Simulation summary

single Zr atom on free-standing monolayer 1H-MoSe$_{2}$ with a V_MoSe3 vacancy complex (one Mo and three neighbouring Se, cut from the upper face) by HSE06+rVV10 on r²SCAN+rVV10 geometries (remark: the same calculation in r2SCAN+rVV10 missed its lab check) → E$_{ads}$ at the most favorable site, referenced to the isolated atom, positive for binding 8.44 eV, energy at the penetration transition state, referenced to the free atom -7.32 eV, most favorable site energy, adatom on the perfect sheet as reference -5.87 eV, energy change from an adatom on the pristine sheet to the transition state for crossing the sheet -4.75 eV
Ru (ruthenium) (#194), interstitial-interstitial H–O complex, 96-site supercell, H–O distance 4.14 Å, no shared host neighbors, H coordinated by 6 Ru and O by 4 Ru by r²SCAN → change in relaxation volume upon pair formation -0.1 Å^3, greatest distance moved by a host atom 0.38 angstrom, partial charge on hydrogen from Bader analysis -0.20 e, nearest H–Ru separation 1.92 angstrom, partial charge on oxygen from Bader analysis -0.96 e, nearest O–Ru separation 1.88 angstrom
hydroxylated ($\bar{1}$11)-oriented monoclinic HfO$_{2}$ surface with 2.3 × 10¹⁴ terminal and 2.3 × 10¹⁴ bridging OH per cm², band of the Hf-O stretch of O bonded to Hf and Si (mixed with the bend of SiH bonded to Hf and two O; the lower in wavenumber of 2 such; one mode per cell) at the reacting site after the step O-H* + SiH3(NSi2H6) → O-SiH3* + disilazane, computational cell 1.3 nm² in area by rev-vdW-DF2 (remark: not checked against measurements; the product may have lower forms; less sure, as it couples to atoms that were held) → IR intensity per cell with the field normal to the surface 1.1 km/mol
cubic yttrium oxide, nearest-neighbor Ge$_\text{Y}$–V$_\text{O}$ pair, Y site (6 × O, 2.25–2.33 Å), q = +1 by r²SCAN (remark: such values missed their lab check, which had only other elements) → initial-state Y 3d core-level binding-energy shift relative to the perfect crystal (single atom 2.9 Å from the defect center, lower value of the 2 inequivalent sites at that distance) 0.33 eV, initial-state chemical shift of the yttrium 3d binding energy, referenced to the perfect lattice, for the atom with the higher value of 2 distinct kinds lying 2.9 Å from the centre of the defect 0.44 eV, initial-state chemical shift of the yttrium 3d binding energy for one atom 3.1 Å from the centre of the defect, referenced to the perfect lattice 0.60 eV, initial-state chemical shift of the yttrium 3d binding energy for one atom 3.9 Å from the centre of the defect, referenced to the perfect lattice 0.09 eV
reaction Ni(CH2CHCH2)Cp(g) + 3 SiH4(g) → NiSi2(s) + CpH(g) + SiH3CH2CHCH2(g) + 4 H2(g) by CCSD(T) with measured sublimation enthalpies and rev-vdW-DF2's formation energy of the solid → enthalpy change of the reaction at 298 K -1.95 eV
beta-Ga2O3 (C2/m), Fe on Ga's site next to Si on Ga's site, in its lowest form at each charge by HSE (remark: the supercell may bias an open shell's anisotropy; not checked against measurements) → formation energy relative to the unstrained crystal at -1.5% hydrostatic volume strain, defect charge 0 2 meV, formation energy relative to the unstrained crystal at +1.5% hydrostatic volume strain, defect charge 0 -6 meV, formation enthalpy change of the defect in charge state 0 with -2% equibiaxial strain in the (001) plane 53 meV, formation enthalpy change of the defect in charge state 0 with +2% equibiaxial strain in the (001) plane -79 meV, ΔE$_{f}$ (q = 0) at -1% strain under uniaxial stress along [100] 12 meV, ΔE$_{f}$ (q = 0) at +1% strain under uniaxial stress along [100] -14 meV
clean Mo(110) surface, band of the skeletal bend at CH bonded to two C and two Mo (mixed with the bend of CH bonded to two C and two Mo; the higher in wavenumber of 2 such; one mode per cell) at the reacting site before the step C5H5* → C5H4* + H* (earlier: Cp is adsorbed alone), computational cell 1.1 nm² in area by rev-vdW-DF2 (remark: not checked against measurements) → IR intensity per cell with the field normal to the surface 0.0 km/mol
luzonite Ga$_{3}$AlAs$_{4}$, Pt$_\text{Ga}$ defect, alloy with an ordered atomic arrangement by DD-RSH-CAM → full width at half maximum of the emission band at 300 K for electron capture at charge 0 0.24 eV
Si$_{2}$Cl$_{6}$* → 2 SiCl$_{3}$* at Si-terminated C54-TiSi$_{2}$(111) covered beforehand by 3.7 N(CH$_{3}$)$_{2}$ per square nanometre, slab area 1.36 × 10⁻¹⁴ cm² per cell by r²SCAN+rVV10//rev-vdW-DF2 (remark: the same calculation in rev-vdW-DF2 missed its lab check on clean surfaces' barriers; only an estimate, as no saddle converged; the clean surface's value is doubtful; it binds differently on the clean surface) → ΔE$_{a}$,app (covered − clean), with gas-phase reference states 1.24 eV
InP (indium phosphide), nearest-neighbor P$_\text{In}$–V$_\text{In}$ pair, charge 0, spin 1/2, about Cs symmetry, nucleus: P with 3 In at 2.55 to 2.56 Å, with the most spin by HSE (remark: a lower, rearranged state exists) → N↑ − N↓ in the atom's Voronoi cell 0.757 electrons, atomic s spin population ρ$_{s}$ (PAW sphere) 0.021 electrons, spin-up minus spin-down p occupation in the atom's PAW sphere 0.374 electrons, atomic d spin population ρ$_{d}$ (PAW sphere) -0.001 electrons
the product complex of the gas-phase ligand exchange RuHCl(CO)3 + AlH3 → RuH2(CO)3 + AlH2Cl, singlet by ωB97X-D3(BJ) → r_Al–Cl (bond formed during the reaction) 2.11 angstrom, Mayer bond order of the new Al–Cl bond made by the reaction 1.14
the transition state of the gas-phase protolysis Ti(CH3)Cl3 + (CH3)2NNH2 → Ti(CH3N(CH3)NH)(CH3)Cl2 + HCl, singlet path by ωB97X-D3(BJ) → bond-breaking Ti···Cl distance 3.60 angstrom, Mayer bond order (MBO) of the Ti–Cl bond being broken 0.12, bond-breaking H···N distance 1.11 angstrom, Mayer bond order (MBO) of the H–N bond being broken 0.67, r_Ti–N (forming bond) 2.07 angstrom, MBO(Ti···N) for the bond being formed 1.08